Calculated properties

monoclinic HfO2 (space group P21/c), Pb on Hf's site, charge +1, spin 1/2, about C1 symmetry, nucleus: O with 2 Hf at 2.05 to 2.16 Å and 1 Pb at 2.10 Å, 2.85 Å from the atom with the most spin
functional: r2SCAN on HSE06 geometries
remark: in a test radical the isotropic part was over 25% off the all-electron value
¹⁷O isotropic hyperfine coupling constant: -5.16 MHz
A_dip(¹⁷O) (A∥ = A_iso + 2A_dip): -6.71 MHz

theta-aluminum oxide (space group C2/m), F-H pair (F_O–H_i), charge +1, spin 1/2, on the O site with 3 Al at a mean 1.83 Å, about C1 symmetry, nucleus: O with 4 Al at 1.77 to 2.00 Å, 2.25 Å from the atom with the most spin
functional: r2SCAN on HSE06 geometries
remark: this charge is never the stable one; in a test radical the isotropic part was over 25% off the all-electron value
¹⁷O isotropic hyperfine coupling constant: -30.0 MHz
A_dip(¹⁷O) (A∥ = A_iso + 2A_dip): -6.21 MHz